First-principles data

CH3C(C)C* → CH2C(C)C* + H* on Ni(111) by harmonic transition-state theory on RPBE//rev-vdW-DF2 → log10 of the forward rate constant in s⁻¹ (200 °C) -2.4, log10 of the forward rate constant in s⁻¹ (300 °C) 0.3, log10 of the forward rate constant in s⁻¹ (400 °C) 2.1, log10 of the backward rate constant in s⁻¹ (300 °C, per site at unit coverages) 5.4
the reaction HCOO* → CO2* + H* on W(110) by harmonic transition-state theory on optB88-vdW//rev-vdW-DF2 (remark: the same calculation in rev-vdW-DF2 missed its lab check on barriers) → log10 of the forward rate constant in s⁻¹ (200 °C) 7.4, log10 of the forward rate constant in s⁻¹ (300 °C) 8.5, log10 of the forward rate constant in s⁻¹ (400 °C) 9.3, log10 of the backward rate constant in s⁻¹ (300 °C, per site at unit coverages) 6.2
reaction IrCp(CO)2* + O* → Ir(CO)2* + cyclo[CH(O)CHCHCHCH]* on Ir(111) by harmonic transition-state theory on r2SCAN+rVV10//rev-vdW-DF2 (remark: the same calculation in rev-vdW-DF2 missed its lab check on barriers; the saddle is only one stage's, and another may be higher; DFT didn't follow the whole path) → log10 of the forward rate constant in s⁻¹ (200 °C, per site at unit coverages) -3.8, log10 of the forward rate constant in s⁻¹ (300 °C, per site at unit coverages) -0.7, log10 of the forward rate constant in s⁻¹ (400 °C, per site at unit coverages) 1.4, log10 of the backward rate constant in s⁻¹ (300 °C, per site at unit coverages) 1.4
SiCl2CH3* → CH3* + SiCl2* on Si-terminated NbSi2(10-12) by harmonic transition-state theory on optB88-vdW//rev-vdW-DF2 (remark: the same calculation in rev-vdW-DF2 missed its lab check on barriers) → log10 of the forward rate constant in s⁻¹ (200 °C) 0.7, log10 of the forward rate constant in s⁻¹ (300 °C) 2.7, log10 of the forward rate constant in s⁻¹ (400 °C) 4.1, log10 of the backward rate constant in s⁻¹ (300 °C, per site at unit coverages) 2.9
reaction SiBr* → Br* + Si* on Si-terminated HfSi(210) (axes b < c < a) by harmonic transition-state theory on rev-vdW-DF2 (remark: this method missed its lab check on barriers) → log10 of the forward rate constant in s⁻¹ (200 °C) 11.6, log10 of the forward rate constant in s⁻¹ (300 °C) 11.8, log10 of the forward rate constant in s⁻¹ (400 °C) 11.9, log10 of the backward rate constant in s⁻¹ (300 °C, per site at unit coverages) 7.8
the reaction SiBr4* → SiBr3* + Br* on Si-terminated C49-TiSi2(021) (axes a < c < b) by harmonic transition-state theory on r2SCAN+rVV10//rev-vdW-DF2 (remark: the same calculation in rev-vdW-DF2 missed its lab check on barriers) → log10 of the forward rate constant in s⁻¹ (200 °C) 8.4, log10 of the forward rate constant in s⁻¹ (300 °C) 9.2, log10 of the forward rate constant in s⁻¹ (400 °C) 9.8, log10 of the backward rate constant in s⁻¹ (300 °C, per site at unit coverages) -4.3, log10 of the reaction probability per collision from the gas (300 °C) -3.9
CH3N(CH3)CHC(CH2)O + O → CH3N(CH2)CHC(CH2)O + OH reaction with all species adsorbed on Cu(111) by harmonic transition-state theory on r2SCAN+rVV10//rev-vdW-DF2 (remark: the same calculation in rev-vdW-DF2 missed its lab check on barriers) → log10 of the forward rate constant in s⁻¹ (200 °C, per site at unit coverages) 7.5, log10 of the forward rate constant in s⁻¹ (300 °C, per site at unit coverages) 8.5, log10 of the forward rate constant in s⁻¹ (400 °C, per site at unit coverages) 9.3, log10 of the backward rate constant in s⁻¹ (300 °C, per site at unit coverages) 6.8
*Mo(NH2)Cl2 → *Mo(HCl)(NH)Cl on β-Mo2N(001) (Mo/N termination) by harmonic transition-state theory on r2SCAN+rVV10//rev-vdW-DF2 (remark: the same calculation in rev-vdW-DF2 missed its lab check on barriers; only an estimate, as no saddle converged) → log10 of the forward rate constant in s⁻¹ (200 °C) -10.1, log10 of the forward rate constant in s⁻¹ (300 °C) -5.9, log10 of the forward rate constant in s⁻¹ (400 °C) -2.9, log10 of the backward rate constant in s⁻¹ (300 °C) 8.3
reaction Al(Me-amd)* → Al* + Me-amd* on Al/Co-terminated CoAl(110), Me-amd: N,N'-dimethylacetamidinate by harmonic transition-state theory on RPBE//rev-vdW-DF2 (remark: a much lower path may exist; DFT didn't follow the whole path) → log10 of the forward rate constant in s⁻¹ (200 °C) -11.3, log10 of the forward rate constant in s⁻¹ (300 °C) -7.5, log10 of the forward rate constant in s⁻¹ (400 °C) -4.9, log10 of the backward rate constant in s⁻¹ (300 °C, per site at unit coverages) 6.8
the reaction Al(C2H5)3* → Al(C2H5)2* + C2H5* on Al/Ni-terminated NiAl(110) precovered with 2.1 CH2CHCH2 per nm², 0.94 nm² cell by harmonic transition-state theory on r2SCAN+rVV10//rev-vdW-DF2 (remark: the same calculation in rev-vdW-DF2 missed its lab check on clean surfaces' barriers; only an estimate, as no saddle converged; may be too fast, as any rise to the separated fragments isn't counted) → log10 of the forward rate constant in s⁻¹ (200 °C) 8.8, log10 of the forward rate constant in s⁻¹ (300 °C) 9.3, log10 of the forward rate constant in s⁻¹ (400 °C) 9.6, log10 of the reaction probability per collision from the gas (300 °C, if the layer doesn't block it) -0.1
the reaction Ru(tmm)(CO)3* → Ru(tmm)(CO)2* + CO* on Al-terminated RuAl(100), tmm: trimethylenemethane by harmonic transition-state theory on optB88-vdW//rev-vdW-DF2 (remark: the same calculation in rev-vdW-DF2 missed its lab check on barriers; DFT didn't follow the whole path) → log10 of the forward rate constant in s⁻¹ (200 °C) 7.5, log10 of the forward rate constant in s⁻¹ (300 °C) 8.2, log10 of the forward rate constant in s⁻¹ (400 °C) 8.8, log10 of the reaction probability per collision from the gas (300 °C) 0.0
reaction Ti(N(CH3)2)2* → Ti(N(CH3)2)* + N(CH3)2* on Al-terminated γ-TiAl(110) by harmonic transition-state theory on optB88-vdW//rev-vdW-DF2 (remark: the same calculation in rev-vdW-DF2 missed its lab check on barriers) → log10 of the forward rate constant in s⁻¹ (200 °C) 0.4, log10 of the forward rate constant in s⁻¹ (300 °C) 2.5, log10 of the forward rate constant in s⁻¹ (400 °C) 4.0, log10 of the backward rate constant in s⁻¹ (300 °C, per site at unit coverages) 9.4